Calculated properties

| Compound | Symmetry | System | Theory | Remark | Result |
|---|---|---|---|---|---|
| triclinic Sn3Ge3Cl16 | P1 | - | DFT-r2SCAN | - | calculated band gap 1.9 eV |
| tetragonal AgGa2AsTe2 | I-4m2 | - | DFT-PBEsol | doubtful: it relaxed to a cell whose proportions differ from the given one's by over 8% | second-order elastic constant C44 26.44 GPa; VRH Poisson's ratio 0.330; isotropic aggregate VP 3.794 km/s; polycrystalline transverse sound velocity 1.911 km/s; elastic-constant Debye temperature TD 211.4 K |
| MnSb2 | Pa-3 | (001) surface, 12.9 Å film | SevenNet-0 (machine-learned potential) | - | surface formation energy 0.4 J/m² |
| rhombohedral Ga3Al5P4As4 | R3m | Al_Ga^{0} (next to 1 As and 3 P), vs. pure elements, 48 atoms/cell | DFT (LDA) | doubtful: it includes the strain energy of another functional's geometry | formation energy -0.4 eV |
| tetragonal La5GaSe4 | I4/m | - | DFT-r2SCAN | doubtful: it includes the strain energy of another functional's geometry | E_form -2.0 eV/atom |
| Y5ScAl4 | P4/mmm | (110) surface, 10.1 Å film | PET-MAD-S 1.6 (machine-learned potential) | - | surface formation energy 1.2 J/m² |
| monoclinic Ru16SiGe | C2/m | - | SOGGA | - | density of states N(E) averaged over approximately EF ± 0.4 eV 0.943 states/eV per atom |
| PbZrO3 | Pbam | - | optB88-vdW | doubtful: it includes the strain energy of another functional's geometry | E_form -2.8 eV/atom |
| orthorhombic TiW3N4 (100) | Imm2 | film thickness 7.1 Å | r²SCAN+D3(BJ) | - | surface formation energy 3.0 J/m² |
| Ca3Ag2Al9 | C2/m | Ge substituting for Al (8-fold site), 1 in 18 | r²SCAN+SOC | doubtful: it includes the strain energy of another functional's geometry | substitution energy 0.3 eV |
| Hf3PtS8 | - | v_S^{0} (site 4 of 4) in a sheet, 36 atoms per supercell | DFT (LDA) | doubtful | CBM depth below vacuum 5.2 eV |
| tetragonal CaSc2Pt3 | P4/mmm | Cd_Ca, 1 out of 4 | DFT-r2SCAN | - | density of states N(E) averaged over approximately EF ± 0.4 eV 0.455 states/eV per atom |
| rhombohedral HfZn3Al3 | R-3m | - | SevenNet-0 (machine-learned potential) | - | bulk modulus 79 GPa |
| CoNi5S8 | F-43m | Se substituting for S (next to 4 Ni), 12.5% Se | DFT (LDA) | - | density of states N(E) averaged over approximately EF ± 0.4 eV 0.614 states/eV per atom |
| rhombohedral InSnSb (11-20) | R3m | film thickness 8.5 Å | DFT-PBEsol | - | calculated band gap 0.0 eV |
| cubic Cs2NaTiCl6 (110) | Fm-3m | film thickness 14.6 Å | DFT (LDA) | - | net spin moment 0.1 μB/atom |